When Ir4Mn in C2/m (at 8 GPa) is calculated with PET-OMat-S (machine-learned potential), the average volume per atom is 13.6 Å³/atom.

We ran rev-vdW-DF2 on WPtS3Se in Pm and found that its calculated band gap Eg is 0.00 eV.

When Mg2ZnSb2 in P3m1 is calculated with DFT (r2SCAN), the isotropic shear modulus μ (Hill approximation) is 21.22 GPa, the VRH-averaged elastic modulus E is 55.69 GPa, the C11 is 92.31 GPa, the C12 is 37.80 GPa and the C13 is 24.62 GPa.

We ran HSE06+D3(BJ) on C7H3F2N in P21/m (at 3 GPa) (remark: without LO-TO splitting) and found that its highest phonon wavenumber at q = 0 (without LO–TO splitting) is 3299 1/cm.